PBE0-D3(BJ)//ωB97X-D3(BJ) gives dissociative electron ionisation of an isolated AsClBr2 molecule giving neutral AsClBr, Br⁺ and 2 outgoing electrons (remark: not checked against measurements) a thermochemical threshold energy at 0 K of 14.34 eV.
PBE0-D3(BJ)//ωB97X-D3(BJ) predicts that the removal of CO from gaseous RuCl2(CO)4 to leave RuCl2(CO)3 (remark: not checked against measurements) has a bond dissociation energy at 0 K of 1.20 eV.
r²SCAN gives polar orthorhombic (Pca21) ZrO2 with Al on 3.12% of the cation sites and Ta on 3.12% of the cation sites (stress-free, one quasi-random Zr30AlTaO64 cell, single domain, axis 1 the long one and 3 along the polarization as counted from fluorite) (remark: not checked against measurements) an elastic constant C11 of 321 GPa, an elastic constant C22 of 379 GPa, an elastic constant C33 of 381 GPa, an elastic constant C23 of 124 GPa, an elastic constant C13 of 92 GPa and an elastic constant C12 of 120 GPa.
rev-vdW-DF2 predicts that SiMe3(NHSiMe3) adsorbed on bare Mo(110) (adsorbed without dissociation, 0.89/nm²) has a shortest bond from adsorbate C to surface Mo of 2.65 Å.
scalar-relativistic CCSD(T) gives an isolated neutral F–Mg atom pair (lowest state found, referenced to the free atoms) (remark: not checked against measurements) an interaction energy (0.4 Å apart) of 540.8 eV, an interaction energy (0.45 Å apart) of 388.4 eV, an interaction energy (0.5 Å apart) of 285.7 eV, an interaction energy (0.6 Å apart) of 166.3 eV, an interaction energy (0.7 Å apart) of 106.8 eV and an interaction energy (0.8 Å apart) of 73.52 eV.
PBEsol gives AlN (wurtzite), Ca content 8.33% and Si content 8.33% of cation sites ((0001) growth plane, -2% biaxial strain, one quasi-random Al40Ca4Si4N48 simulation cell, free of domain walls) (remark: the same calculation in r2SCAN+rVV10 missed its lab check) a piezoelectric constant d33,f of a clamped film (along its normal) of 3.36 pm/V.
PBEsol ΔSCF on r2SCAN+rVV10 geometries gives a surface Ge atom (bonded to 3 Ge, and to N of the adsorbate; 0.7 Å below the adsorbate-free surface's top heavy atom) beside intact adsorbed aniline on bare Ge(100), with buckled dimers (p(2×2)) (coverage 0.78 per nm²) (remark: a 3p hole stands in for the 3d one) a core-level Ge 3d5/2 binding energy (from the vacuum level of the adsorbate-free surface, calibrated to one measured line) of 34.18 eV and a core-level Ge 3d5/2 binding-energy shift (relative to the substrate's own line) of 0.36 eV.
r2SCAN with semicore states predicts that an In atom (bonded to 5 O at 2.03 to 2.19 Å) in amorphous In-Ga-Zn oxide (In:Ga:Zn = 2:1:3) (defect-free, quenched sample 2) (remark: such values missed their lab check, which had only other elements; a learned potential made the glass) has a quadrupole coupling C_Q of ¹¹⁵In of -342 MHz.